We ran r²SCAN+rVV10 on monoclinic C7H13IO5 in C2 and found that its electron band mass is 17.00 m₀.

When orthorhombic Ir2S2BrCl in Pmm2 is calculated with r²SCAN+rVV10, the electron band mass is 0.20 m₀.

When CaNi2O3(O2) in Pmmn is calculated with r²SCAN+U, the electron band mass is 1.30 m₀.

When orthorhombic Cu2SrSe2 in Pnma is calculated with DFT-r2SCAN, the electron band mass is 0.20 m₀.

We ran r²SCAN+rVV10 on orthorhombic C4H6AgN3O5 in Pnma and found that its electron band mass is 4.40 m₀.

We ran r²SCAN+rVV10 on KDySe2 in R-3m and found that its electron band mass is 0.51 m₀.

We ran r²SCAN+rVV10 on monoclinic Pb2RaO2Te in P21/m and found that its electron band mass is 0.53 m₀.

When tetragonal ScPbO2F in P4mm is calculated with DFT-r2SCAN, the electron band mass is 0.39 m₀.

We ran r²SCAN+rVV10 on trigonal TbSrKBr6 in P-31c and found that its electron band mass is 3.50 m₀.

When orthorhombic UCuBa2S5 in Cmc21 is calculated with r²SCAN+rVV10, the electron band mass is 11.00 m₀.

We ran DFT-r2SCAN on tetragonal HfNa6O5 in I4mm and found that its electron band mass is 0.45 m₀.

When orthorhombic K3NO4 (potassium orthonitrate) in Pnma is calculated with DFT-r2SCAN, the electron band mass is 0.59 m₀.

When triclinic AcB2O4Br in P-1 is calculated with DFT-r2SCAN, the electron band mass is 1.50 m₀.

When RbCe2Cl6 in C2/c is calculated with r²SCAN+U, the electron band mass is 30.00 m₀.

We ran r²SCAN+U on V3O4F2 in Pc and found that its electron band mass is 3.00 m₀.

We ran r²SCAN+rVV10 on BaGeAs2 in I-42d and found that its electron band mass is 0.36 m₀.

When C7H13NO2S2 in P21 is calculated with r²SCAN+rVV10, the electron band mass is 5.90 m₀.

We ran r²SCAN+rVV10 on monoclinic Ag2BaSiTe2S2 in C2 and found that its electron band mass is 0.59 m₀.

We ran DFT-r2SCAN on cubic Al2HgS4 in Fd-3m and found that its electron band mass is 0.17 m₀.

We ran DFT-r2SCAN on triclinic ScAsO4·H2O in P-1 and found that its electron band mass is 2.40 m₀.

We ran DFT-r2SCAN on orthorhombic Zr2EuPbO6 in Imm2 and found that its electron band mass is 0.67 m₀.

We ran r²SCAN+rVV10 on monoclinic InAgTeS in Cc and found that its electron band mass is 0.11 m₀.

When monoclinic PtSeO3 in P21/m is calculated with r²SCAN+rVV10, the electron band mass is 1.90 m₀.

When monoclinic Y2NaKCl8 in P2/m is calculated with r²SCAN+rVV10, the electron band mass is 1.70 m₀.